Simulation summary

r2SCAN meta-GGA predicts that interfacial O at coincident Ir(111)/Ti(0001) (lowest-energy interstice, 1 solute/1.02 nm², 16:13 surface cells, 13.9° twist, 2.7% and 2.7% strain in Ti) (remark: not checked against measurements; an idealized interface, with no sites tried inside the Ti; the interface's composition is only metastable; a lower structure may exist; a lower, rearranged form isn't counted) has an E_seg vs. substitutional solute in bulk Ir (E_seg < 0: segregation favored) of -6.74 eV.
transition-state theory on rev-vdW-DF2//r2SCAN+rVV10 predicts that the reaction [CH3S]* + Mo(CO)6 → [CH3S]Mo(CO)5* + CO at a full inhibitor layer of methanethiol (bound by MeSH → CH3S* + ½ H2; 7.8 per nm²) on bare Mo(110) (1.54 nm² cell, gas at 10 Pa) (remark: not checked against measurements; from a constrained structure, not a true saddle; with estimated vibrations) has an Arrhenius activation energy at 250 °C, relative to the adsorbed state of 2.04 eV, a log10(k/s⁻¹) from the adsorbed state at 250 °C of -10.6 and a log10 of the reaction probability at 250 °C of -24.5.
LAK + Boltzmann transport with a constant mean free path predicts that In₂PtLi (Fm3̄m) (structure optimized with r2SCAN) (remark: not checked against measurements) has an orbital MR (B ⊥ I, Bλ = 100 T nm, three-axis average) of 1.1 %, an orbital MR (B ⊥ I, Bλ = 1000 T nm, three-axis average) of 24 %, a longitudinal orbital MR (three-axis average, field × mean free path = 100 T nm) of 0.68 % and a longitudinal orbital MR (three-axis average, field × mean free path = 1000 T nm) of 18 %.
DD-RSH-CAM predicts that Naᵢ in cubic Y₂O₃ (Ia3̄) (remark: this charge state isn't settled) has a shortest Na–O separation, defect charge +1 of 2.30 Å and a shortest Na–O separation, defect charge -1 of 2.30 Å.
RPBE gives N at the coincidence-site interface joining Ir(111) to TiN(001) (A = 1.02 nm² per solute, coincidence lattice of 16:11 surface meshes, azimuthal rotation 4.3°, TiN strained by 3.6% and 0.3%) (remark: not checked against measurements; an idealized interface, with no sites tried inside the TiN) an impurity segregation energy at the preferred site with respect to an interstitial position in bulk Ir (negative = exothermic) of -1.95 eV.
scalar-relativistic Hartree-Fock predicts that a free pair of neutral sodium and selenium atoms (most stable electronic state found, E = 0 for the dissociated atoms) (remark: not checked against measurements) has an interatomic potential at 0.5 Å of 766.6 eV, an interatomic potential at 0.6 Å of 452.7 eV, an interatomic potential at 0.7 Å of 268.0 eV, an interatomic potential at 0.8 Å of 158.8 eV, an interatomic potential at 0.9 Å of 97.16 eV and an interatomic potential at 1 Å of 61.94 eV.
r2SCAN meta-GGA predicts that Nb on Hf's site next to a vacancy of O in monoclinic HfO2 (P21/c) (on the O site with 4 Hf neighbours at a mean 2.20 Å, net spin 1 μB at charge 0 and 2 μB at charge -1) (remark: this method missed its lab check) has a (-/0) defect level above the top of the valence band of 3.85 eV and a (-/0) defect level below the bottom of the conduction band of 0.73 eV.
r2SCAN meta-GGA gives the P_Si-Vac_O complex in quartz (SiO₂) (P3₂21) (charge +1, atom: P with 3 O at 1.55 to 1.56 Å and 1 Si at 2.42 Å, part of the defect) a QTAIM atomic charge of P in the ground state of 2.43 e.
PBEsol + transition-state theory with r2SCAN vibrations gives TiSi (Pnma) (off-stoichiometric, +0.2 at.% Ti) (remark: the same calculation in r2SCAN missed its lab check on diffusion in compounds; leaves out a mechanism that could be faster; a lower path may exist) an E_a of the net-transport (non-tracer) diffusivity of Ti along b at 300 °C of 1.34 eV, a log₁₀(D_b / cm² s⁻¹) for net Ti transport at 100 °C (non-tracer) of -24.2, a log₁₀(D_b / cm² s⁻¹) for net Ti transport at 300 °C (non-tracer) of -17.8 and a log₁₀(D_b / cm² s⁻¹) for net Ti transport at 400 °C (non-tracer) of -16.1.
binary-encounter-Bethe (BEB) theory on Hartree-Fock orbitals with an ωB97M-V threshold gives gaseous BCl2(OEt) (name: dichloro(ethoxy)borane) (remark: not checked against measurements) an electron-impact total ionization cross section (TICS) at 12 eV of 0.0719 Å², an electron-impact total ionization cross section (TICS) at 15 eV of 1.04 Å², an electron-impact total ionization cross section (TICS) at 20 eV of 3.95 Å², an electron-impact total ionization cross section (TICS) at 30 eV of 8.56 Å², an electron-impact total ionization cross section (TICS) at 50 eV of 12.7 Å² and an electron-impact total ionization cross section (TICS) at 70 eV of 13.7 Å².
r2SCAN meta-GGA predicts that Ta (Im-3m) (in shear on (112) along [-1-11], other stresses relaxed) (remark: past the first instability in r2SCAN) has a length of the most stretched Ta–Ta bond at 17.5% shear strain of 3.602 Å, a length of the most stretched Ta–Ta bond at 19.1% shear strain of 3.631 Å, a length of the most stretched Ta–Ta bond at 21% shear strain of 3.666 Å and a length of the most stretched Ta–Ta bond at 24.5% shear strain of 3.732 Å.
harmonic transition-state theory on optB88-vdW//rev-vdW-DF2 predicts that the reaction SiI3OCH(CH2N(CH3)2)(CH3)* → SiI2OCH(CH2N(CH3)2)(CH3)* + I* on Si-terminated NiSi2(111) (remark: the same calculation in rev-vdW-DF2 missed its lab check on barriers) has a 200 °C forward rate constant, log10(k/s⁻¹) of 11.1, a 300 °C forward rate constant, log10(k/s⁻¹) of 11.4, a 400 °C forward rate constant, log10(k/s⁻¹) of 11.7, a lg(k_rev/s⁻¹) at 300 °C, site-normalised, unit coverages of 0.8 and a log10 of the probability of reaction per surface impingement from the gas at 300 °C of 0.0.
rev-vdW-DF2//r2SCAN+rVV10 predicts that the etch step (*N)SiF3 + HF(g) + NH3(g) → *NH + NH3(g) + SiF4(g) (HF breaking the last Si-N back bond, with NH3 as the proton's relay; once the site has reacted with 2 HF) on OH/NH-terminated β-Si₃N₄(0001) (6.0 OH/nm², 6.0 NH/nm²) (cell area 1.50 nm²) (remark: r2SCAN+rVV10 missed its lab check on barriers; the surface is metastable, as it has a lower form) has a barrier height relative to the separated reactants of -0.32 eV, an E_a,rev (from an intermediate) of 1.48 eV and an overall energy barrier (largest increase from any state to a subsequent one, including desorption) of 1.24 eV.
PBE0-D3(BJ)//ωB97X-D3(BJ) gives the gas-phase ligand exchange Ni(CH2CHCH2)Cp + AlI3 → NiCpI + Al(CH2CHCH2)I2 (remark: not checked against measurements) an enthalpy of reaction at 298 K of 26.2 kJ mol⁻¹.
transition-state theory on optB88-vdW//r2SCAN+rVV10 gives the reaction Ru(EtCp)2 → C14H17Ru* + H* (by C-H scission; Ru(EtCp)2 = bis(ethylcyclopentadienyl)ruthenium) at a full inhibitor layer of acetic acid (bound by AcOH → C2H3O2* + ½ H2; 7.4 per nm²) on bare W(110) (1.48 nm² cell, gas at 10 Pa) (remark: not checked against measurements; from a constrained structure, not a true saddle; the inhibitors move aside, over an unknown barrier; with estimated vibrations) an Arrhenius activation energy at 250 °C, relative to the adsorbed state of 3.54 eV, a log10(k/s⁻¹) from the adsorbed state at 250 °C of -21.5 and a log10 of the reaction probability at 250 °C of -33.7.
rev-vdW-DF2 gives HCN* on TiSi₂(131) (C54 phase, Si/Ti termination, cell with a < b < c) (remark: the surface itself rearranges) a zero-point energy change on adsorption (ΔZPE) of 0.07 eV, a net charge of the adsorbed species by Bader analysis of -1.58 e, an adsorption-induced work function change at a coverage of one adsorbate per 1.11 nm² of 0.00 eV and an ω_max of the adsorbate (harmonic) of 3004 cm-1.
r2SCAN + transition-state theory predicts that H interstitial defect in a low-density amorphous InGaZnO₄ network (5.53 g cm⁻³) (independent structural model 2 with 168 atoms) (remark: a learned potential made the glass; the activation energy is too high, to judge by measurements) has a log₁₀(D / cm² s⁻¹) in charge state +1 at 100 °C of -19.1, a log₁₀(D / cm² s⁻¹) in charge state +1 at 200 °C of -15.5, a log₁₀(D / cm² s⁻¹) in charge state +1 at 300 °C of -13.1 and a log₁₀(D / cm² s⁻¹) in charge state +1 at 400 °C of -11.5.
ωB97X-D3(BJ) gives gaseous Si(NHMe)⁻ (triplet, anion of: (methylamido)silicon) (remark: a ground state's spin is unsure; the ion is at best metastable) a stockholder (Hirshfeld) charge on Si of -0.64 e, a Hirshfeld charge on the methylamido ligand of -0.36 e, an integrated spin density on the Si atom (Hirshfeld partitioning) of 1.73 and a Hirshfeld spin population on the methylamido ligand of 0.27.
r2SCAN+rVV10 predicts that cation-codoped polar orthorhombic HfO₂ containing Gd (12.5% of cation sites) and Nb (12.5% of cation sites) (zero stress, one Hf₂₄Gd₄Nb₄O₆₄ SQS supercell, best unconstrained minimum-energy path found for switching 32 f.u.) (remark: 4f levels left out) has a cell volume per cation at the saddle point of 34.10 Å³ and a calculated band gap (at the transition state) of 3.54 eV.
r2SCAN meta-GGA predicts that a freestanding 1.21 nm thick membrane with (100) surface orientation, made of TaAs (I4₁md) (thickness of 7 atomic planes) (remark: magnetic here, unlike the bulk, perhaps spuriously; functionals differ widely on its moments) has a DOS at E_F of 0.257 states/(eV atom).
PBE0-D3(BJ)//ωB97X-D3(BJ) gives gaseous CoO2 (name: cobalt dioxide) (remark: not checked against measurements; a ground state's spin is unsure; lacks the spin-orbit correction) an adiabatic ionisation energy to the rearranged cation of 9.04 eV.
ωB97X-D3(BJ) gives gaseous AsOCl3⁻ (doublet, anion of: trichlorooxoarsenic) a stockholder (Hirshfeld) charge on As of 0.35 e, a stockholder (Hirshfeld) charge on O of -0.46 e, a minimum Hirshfeld charge on a single Cl atom of -0.33 e, a most positive Cl net atomic charge by Hirshfeld partitioning of -0.25 e, an integrated spin density on the As atom (Hirshfeld partitioning) of 0.28 and an integrated spin density on the O atom (Hirshfeld partitioning) of 0.07.
harmonic transition-state theory on optB88-vdW//rev-vdW-DF2 predicts that the reaction hfac* → CHC(CF3)O* + CF3CO* on Ir(211) (hfac: hexafluoroacetylacetonate) (remark: the same calculation in rev-vdW-DF2 missed its lab check on barriers) has a 200 °C forward rate constant, log10(k/s⁻¹) of 7.2, a 300 °C forward rate constant, log10(k/s⁻¹) of 8.3, a 400 °C forward rate constant, log10(k/s⁻¹) of 9.0 and a lg(k_rev/s⁻¹) at 300 °C, site-normalised, unit coverages of 3.4.
RPBE on rescaled rev-vdW-DF2 geometries gives H in place of one Co atom 3.8 Å below the Si-terminated CoSi2(111) surface (H sits at the side of the vacancy, whose formation is included) (remark: the same calculation in rev-vdW-DF2 missed its lab check on pure metals; the thin clean slab is slightly more stable with its upper planes slid) a substitution energy (H taken from gaseous ½ H2, Co returned to ferromagnetic solid Co) of 2.65 eV.
B2GP-PLYP-D3(BJ)//ωB97X-D3(BJ) gives dissociative electron attachment to gas-phase SOBr₂ yielding SOBr⁻ + Br (remark: not checked against measurements; a ground state's spin is unsure) a thermodynamic threshold (T = 0 K) of -0.50 eV.
DFT (PBEsol) predicts that randomly placed Si vacancies in RuSi (Pm-3m) (6.1 per 100 lattice sites, or 12% of the Si sites) has a typical d_NN(Si–Si) of 2.86 Å, a typical separation of Si from its nearest Ru neighbour of 2.43 Å and a typical d_NN(Ru–Ru) of 2.85 Å.
transition-state theory on RPBE-D3(0) on r2SCAN+rVV10 geometries predicts that one Ar atom + free-standing SV graphene (one C vacancy) (remark: not checked against measurements; rough, by a factor of ten or more; no tunnelling) has a log10 of the crossing frequency in s⁻¹ through a single pore from the gas at 1 bar, 25 °C of -149.4 and a log10 of the crossing frequency in s⁻¹ through a single pore from the gas at 1 bar, 400 °C of -62.9.
ωB97M-V//PBE0-D3(BJ) predicts that the gas-phase reaction SiH2(NMe2)2 → SiH(NMe2) + HNMe2 (remark: not checked against measurements) has a one-step enthalpy of the transition state relative to the reactants at 298 K of 283.4 kJ mol⁻¹, a Gibbs activation energy of the one-step reaction at 298 K and 1 bar of 282 kJ mol⁻¹, a Gibbs activation energy of the one-step reaction at 500 K and 1 bar of 281 kJ mol⁻¹ and a Gibbs activation energy of the one-step reaction at 700 K and 1 bar of 281 kJ mol⁻¹.
PBEsol on HSE06 geometries predicts that Cu on Zr's site in monoclinic ZrO2 (P21/c) (charge -2, spin 1/2, about C1 symmetry, nucleus: Zr with 7 O at 2.01 to 2.31 Å, 3.6 Å from the atom with the most spin) (remark: hardly checked against measurements for such a metal; the isotropic part is numerically unsure by about 3 MHz; the isotropic part lacks core polarization) has a ⁹¹Zr Fermi contact term A_iso of -8.92 MHz.
transition-state theory on rev-vdW-DF2//r2SCAN+rVV10 (no better than guessing on published processes) predicts that the initial uptake of Hf(NO3)4 after the inhibitor bis(dimethylamino)dimethylsilane (100 Pa; a full layer wherever it stays) on pristine W(110) compared with an amorphous Si₃N₄ surface carrying 4.3 NH₂ and 4.3 NH groups per nm² (p_precursor = 10 Pa) (remark: this method missed its lab check on sticking probabilities; first steps on ideal surfaces, not a film's selectivity; one patch of a glass that a learned potential made; the slab has a lower form; this approach missed its lab check on selectivity; uptake on Si3N4 may be too high; uptake on W(110) may be too high) has an orders of magnitude by which uptake on W(110) is faster than on Si₃N₄ at 250 °C of 2.7 and an orders of magnitude by which uptake on W(110) is faster than on Si₃N₄ at 350 °C of 3.4.
rev-vdW-DF2//r2SCAN+rVV10 gives MoCl5 adsorbed on a full inhibitor layer of pyrrole (bound by pyrrole → C4H4N* + ½ H2; 3.9 per nm²), less one molecule per cell, on bare TiN(100) surface (surface cell area 1.78 nm²) (remark: not checked against measurements) an adsorption energy for molecular (undissociated) adsorption, negative if favourable of -2.10 eV.
HSE06 hybrid DFT gives a vacancy of O in Si2N2O (Cmc21) (charge -1, spin 1/2, about C1 symmetry, nucleus: O with 2 Si at 1.63 Å, 3.64 Å from the atom with the most spin) a local p-channel spin population (PAW-sphere projection) of 0.015 electrons.